DFT results

1. monoclinic Ag4Al5 (space group C2/m, #12): v2-sregTM N(E) within ~0.4 eV of EF 0.318 states/eV per atom
2. rhombohedral Ti2Mo3 (space group R-3m, #166), vanadium replacing Mo (8-fold site), substituted fraction x = 1/21: PBEsol (remark: doubtful) net μ_spin per cell 0.927 Bohr magnetons
3. hexagonal Y3NiIn5 (space group P-62m, #189), (10-10) face, film thickness 19.1 Å: PBEsol specific surface energy 1.06 J m⁻²
4. tetragonal ordered LaPd2As1.5P0.5 (space group P-4m2, #115), neutral As antisite on the Pd site (AsPd) (site 2 of 3), pure-element reservoirs, 40-atom supercell: PBEsol formation enthalpy 1.73 eV
5. AgAlSeS (space group I212121): optB86b-vdW atomic volume 22.8 Å³/atom
6. monoclinic Ni5Ge (space group C2/m, #12), (100) face, film thickness 7.4 Å: HSE06 (remark: doubtful: the run may have ended in a false, metastable or unconverged electronic or spin state) total magnetic moment per atom 0.62 μB per atom
7. monoclinic ordered Sn0.2Ge0.8Te (space group Cm, #8), (010) face, film thickness 8.4 Å: HSE06@PBE calculated direct band gap 0.898 eV
8. tetragonal Ni9In2Sb (space group P4/mmm, #123), neutral Ni-site vacancy (VNi) (site 4 of 4), supercell size: 48 atoms: SOGGA N(E) within ~0.4 eV of EF 1.137 states/eV per atom
9. tetragonal LaRu2Sb2 (space group P4/nmm, #129), neutral La-site vacancy (VLa), supercell size: 30 atoms: rMS-RPBEl N(E) within ~0.4 eV of EF 0.636 states/eV per atom
10. tetragonal NaSe2 (space group I-42d, #122), Bi replacing Se (BiSe) (4-fold site), substituted fraction x = 1/32: PET-OMAD-S (machine-learned potential) energy of substitution 0.49 eV
11. cubic Ir8Al7Co (space group Fd-3m, #227), far configuration: CHGNet 0.3.0 (machine-learned potential) energy change ΔE on forming the pair from isolated defects 0.100 eV
12. Pb2CdSnTe4 (space group P4mm), (110) surface, 12.6 Å film: HSE06 (remark: doubtful: it includes the strain energy of another functional's geometry) specific surface energy 0.12 J m⁻²
13. hexagonal Hf6RuGa2 (space group P-62m, #189), neutral Ga-site vacancy (VGa), supercell size: 27 atoms: r2SCAN avg. 1NN radial relaxation around the defect (+ outward, − inward) -0.011 Å, maximum host-atom displacement 0.177 Å
14. rhombohedral Li3CuCl4 (space group R3m, #160), Te replacing Cl (TeCl) (site 4 of 4), substituted fraction x = 1/16: r2SCAN lattice parameter a 3.871 Å, cell parameter along the c axis 38.18 Å, mean distance between the dopant and its 4 nearest neighbours 2.567 Å, volume change per atom 3.095 %
15. hexagonal YPd2Si (space group P6_3/mmc, #194), (10-10) face, film thickness 11.0 Å: SCAN+rVV10 E_vac − EF 3.51 eV
16. monoclinic ZrVSe4 (space group P2/m, #10), two-dimensional crystal, thickness of 2 layers: rVV10 E_vac − EF 5.61 eV
17. tetragonal BaFeCoP2 (space group I-4m2, #119), neutral Ba-site vacancy (VBa), supercell size: 25 atoms: PBEsol+DMFT maximum PM-phase persistent d-shell moment 0.155 Bohr magnetons, largest instantaneous d-shell magnetic moment 1.718 Bohr magnetons
18. MnRu2As (space group Fm-3m), neutral H interstitial, 32-atom cell: r2SCAN maximum host-atom displacement 0.151 Å
19. NiAs-type CoSb (space group P63/mmc), (11-20) surface, 9.6 Å film: TM (remark: doubtful: it includes the strain energy of another functional's geometry) specific surface energy 1.78 J m⁻²
20. hexagonal WMo2SnS8 (space group P-6m2, #187), neutral S-site vacancy (VS) (site 1 of 4), supercell size: 48 atoms: PBEsol+DMFT maximum PM-phase persistent d-shell moment 0.065 Bohr magnetons, largest instantaneous d-shell magnetic moment 1.739 Bohr magnetons
21. tetragonal Sn3PbF12 (space group P4/mmm, #123): HSE06 (remark: doubtful: the cell's symmetry or starting geometry may have kept it from a lower structure) lattice parameter a 6.337 Å, cell parameter along the c axis 8.700 Å, mean Sn–neighbor distance (6 nearest neighbors) 2.146 Å, mean Pb–neighbor distance (6 nearest neighbors) 2.436 Å
22. monoclinic ordered Mg0.5Zn1.5SnO4 (space group C2/m, #12), neutral Zn-site vacancy (VZn) (6-fold site), supercell size: 28 atoms: r2SCAN avg. 1NN radial relaxation around the defect (+ outward, − inward) 0.142 Å, maximum host-atom displacement 0.182 Å
23. W2Co (space group I4/mcm), (101) surface, 5.5 Å film: EAM (force field) specific surface energy 2.68 J m⁻²
24. Ga5N4As (space group R3m), neutral N vacancy (site 4 of 4), 30-atom cell, from the pure elements: LDA (remark: doubtful: it includes the strain energy of another functional's geometry) formation enthalpy 1.78 eV